compound  symmetry  case  method  remark  result
intermetallic MgZnGaAl2  I4mm  indium substitutional on aluminum (InAl), 1-in-10 replacement  r2SCAN meta-GGA  -  lattice constant a 4.020 Å; lattice constant c 11.36 Å; mean distance from the doped site to its 8 nearest neighbours 2.798 Å; change in volume per atom 2.054 %
Rb2As3  Fmmm  neutral Rb vacancy (10-fold site), 30-atom cell  r2SCAN meta-GGA  -  mean outward shift of the defect site's first shell of neighbours 0.046 Å; largest shift of a host atom 0.151 Å
intermetallic Mg4RhNi  I422  (100) facet, film thickness 12.4 Å  r²SCAN+rVV10  -  work function 3.5 eV
monoclinic Pt3Si  -  -  vdW-DF2  -  density of states within about 0.2 eV of the Fermi level 0.210 states/eV per atom
silicon disulfide (SiS2)  P2_1/c  vanadium substitutional on silicon, 1-in-12 replacement  MGGAC  -  net spin moment of the cell 1.025 μB; largest spin moment on one atom 1.105 μB
MnFe2Ni3  P4/nmm  (100) surface, 7.0 Å film  DFT (PBEsol)  -  density of states within about 0.2 eV of the Fermi level 1.144 states/eV per atom; spin polarisation near the Fermi level -38.57 %; largest spin moment on one atom 3.815 μB
intermetallic TiTaW2  P-3m1  neutral tungsten vacancy (VW) (next to 4 Ti and 4 W), 36 atoms per supercell  HSE06 hybrid DFT  -  density of states within about 0.4 eV of the Fermi level 0.836 states/eV per atom
MgCdGe (magnesium cadmium germanide)  F-43m  -  DFT (PBEsol)  -  volume 22 Å³ per atom
intermetallic HfTiAuCu  P4mm  (110) facet, film thickness 6.9 Å  r2SCAN meta-GGA  -  mean distance to the nearest neighbour 2.669 Å; distance between the film's outermost nuclei 4.712 Å; shortest distance between two atoms 2.609 Å
intermetallic RhCo3Pt  -  (11-20)-oriented slab, thickness ~8 Å, Ir replacing the outermost Rh atoms  HSE06 hybrid DFT  -  density of states within about 0.2 eV of the Fermi level 0.290 states/eV per atom; spin polarisation near the Fermi level 11.09 %; largest spin moment on one atom 2.369 μB
intermetallic MoRu2  P6_3/mmc  (0001) facet, film thickness 19.6 Å  DFT (PBEsol)  -  work function 4.7 eV
intermetallic TiVCrMn  P4mm  -  SevenNet-0 (machine-learned potential)  -  energy of formation -0.2 eV per atom
K2VCl3F  Immm  (010) surface, 12.2 Å film  DFT (PBEsol)  not the ground state  surface energy 0.3 J/m²
WMo2CrN4  P-6m2  (11-20) surface, 5.6 Å film  r2SCAN meta-GGA  -  mean distance to the nearest neighbour 2.008 Å; distance between the film's outermost nuclei 4.117 Å; shortest distance between two atoms 1.923 Å
Ca2SrBaSb2O  I4mm  (100) facet, film thickness 12.0 Å  MACE-MPA-0 (machine-learned potential)  -  surface energy 0.7 J/m²
In5N4P  R3m  -  r2SCAN meta-GGA  -  theoretical band gap 0.0 eV